First-principles data

| formula | space group | system | theory | result |
|---|---|---|---|---|
| monoclinic C₅H₈ON₂F₄ | No. 15 | - | HSE06+D3 | magnetic moment per atom 0.00 μB/atom |
| Ti4WO11 | C2 | - | hybrid DFT (HSE06) | magnetic moment per atom 0.00 μB/atom |
| hexagonal Nb₃ThO₆ | No. 182 | (112̄2) face | DFT (r2SCAN) | γ_surf 1.41 J/m^2 |
| tetragonal FeMnLiSiN₄ | No. 82 | - | DFT (r2SCAN) | modulus of rigidity 60 GPa; Young modulus 160 GPa |